Calculated properties

crystal	system	method	remark	reaction energy (from the separated reactants to the adsorbed products) [eV]
clean ruthenium (0001) surface	reaction MoO2Cl2 → MoOCl2* + O* at a full inhibitor layer of bis(dimethylamino)dimethylsilane (bound by SiMe2(NMe2)2 → SiC6H17N2* + ½ H2; 1.9 per nm²), 1.57 nm² cell	rev-vdW-DF2//r2SCAN+rVV10	not checked against measurements; the inhibitors move aside, over an unknown barrier	-1.84